DFT results

Task: estimate the r²SCAN result for cubic AuPdTiMg (space group F-43m, No. 216).
Answer: absorption of a small sphere in water (400 to 700 nm) 19 μm²/μm³ and absorption of a small sphere in water (700 to 1350 nm) 7.6 μm²/μm³

Q: What does r²SCAN give for monoclinic Nb2Te3 (space group P2_1/m, No. 11)?
A: The absorption of a small sphere in water (400 to 700 nm) is 10 μm²/μm³ and the absorption of a small sphere in water (700 to 1350 nm) is 5.4 μm²/μm³.

Q: What does r²SCAN give for monoclinic InCu2Ba2 (space group C2/c, No. 15)?
A: The absorption of a small sphere in water (400 to 700 nm) is 29 μm²/μm³ and the absorption of a small sphere in water (700 to 1350 nm) is 4.8 μm²/μm³.

Q: What does r²SCAN give for orthorhombic Ni3Hf2Si4 (space group Cmce, No. 64)?
A: The absorption of a small sphere in water (400 to 700 nm) is 13 μm²/μm³ and the absorption of a small sphere in water (700 to 1350 nm) is 4.8 μm²/μm³.

Task: estimate the r²SCAN result for tetragonal Pt2CoCr (space group I4/mmm, No. 139).
Answer: absorption of a small sphere in water (400 to 700 nm) 13 μm²/μm³ and absorption of a small sphere in water (700 to 1350 nm) 3.1 μm²/μm³

Task: estimate the r²SCAN+rVV10 result for monoclinic Ba3Si2N2 (space group P2_1/m, No. 11).
Answer: absorption of a small sphere in water (400 to 700 nm) 12 μm²/μm³ and absorption of a small sphere in water (700 to 1350 nm) 4.4 μm²/μm³

Q: What does r²SCAN+rVV10 give for rhombohedral AlPd2Ba2 (space group R-3m, No. 166)?
A: The absorption of a small sphere in water (400 to 700 nm) is 30 μm²/μm³ and the absorption of a small sphere in water (700 to 1350 nm) is 7.6 μm²/μm³.

Q: What does r²SCAN give for cubic SnRhNiMn (space group F-43m, No. 216)?
A: The absorption of a small sphere in water (400 to 700 nm) is 18 μm²/μm³ and the absorption of a small sphere in water (700 to 1350 nm) is 10 μm²/μm³.

Q: What does r²SCAN give for orthorhombic Al9Cu4Sc11 (space group Cmmm, No. 65)?
A: The absorption of a small sphere in water (400 to 700 nm) is 16 μm²/μm³ and the absorption of a small sphere in water (700 to 1350 nm) is 5.2 μm²/μm³.

Q: What does r²SCAN give for orthorhombic Ir3ZrHf2 (space group Cmmm, No. 65)?
A: The absorption of a small sphere in water (400 to 700 nm) is 17 μm²/μm³ and the absorption of a small sphere in water (700 to 1350 nm) is 4.8 μm²/μm³.

Q: What does r²SCAN give for tetragonal CuRhGe (space group P4/nmm, No. 129)?
A: The absorption of a small sphere in water (400 to 700 nm) is 14 μm²/μm³ and the absorption of a small sphere in water (700 to 1350 nm) is 3.9 μm²/μm³.

Task: estimate the r²SCAN result for cubic TaMn2Si (space group Fm-3m, No. 225).
Answer: absorption of a small sphere in water (400 to 700 nm) 5.1 μm²/μm³ and absorption of a small sphere in water (700 to 1350 nm) 1.1 μm²/μm³